Calculations on the complex formed by substitutional S on the O site and the O vacancy (S_O–V_O) in wurtzite zinc monoxide (space group No. 186) (charge +1, spin 1/2, about Cs symmetry, nucleus: Zn with 3 O at 1.91 to 1.94 Å, 3.51 Å from the atom with the most spin) with HSE06 (remark: this charge is never the stable one; the isotropic part lacks core polarization) yield a smallest-magnitude principal value of the ⁶⁷Zn hyperfine tensor of 11.2 MHz, a middle ⁶⁷Zn A-tensor principal value (ordered by magnitude) of 11.5 MHz and a ⁶⁷Zn HFC tensor eigenvalue of greatest magnitude of 18.6 MHz.
Calculations on the complex formed by Zn at a substitutional site and Ni in an interstitial position (Zn_Si–Ni_i) in diamond cubic elemental silicon (charge -1, spin 1/2, about Cs symmetry, nucleus: Zn with 4 Si at 2.31 to 2.52 Å and 1 Ni at 2.38 Å, part of the defect, 2.38 Å from the atom with the most spin) with HSE06 (remark: the isotropic part lacks core polarization) yield a smallest-magnitude principal value of the ⁶⁷Zn hyperfine tensor of -8.87 MHz, a middle ⁶⁷Zn A-tensor principal value (ordered by magnitude) of 9.23 MHz and a ⁶⁷Zn HFC tensor eigenvalue of greatest magnitude of -10.8 MHz.
With HSE06, we obtain for the complex formed by substitutional C on the N site and substitutional Zn on the Al site (C_N–Zn_Al) in w-aluminium nitride (charge -1, spin 1/2, about C3v symmetry, nucleus: Zn with 3 N at 2.00 Å and 1 C at 2.12 Å, part of the defect, 2.12 Å from the atom with the most spin) (remark: the isotropic part lacks core polarization) a smallest-magnitude principal value of the ⁶⁷Zn hyperfine tensor of -4.07 MHz, a middle ⁶⁷Zn A-tensor principal value (ordered by magnitude) of -4.07 MHz and a ⁶⁷Zn HFC tensor eigenvalue of greatest magnitude of 38.7 MHz.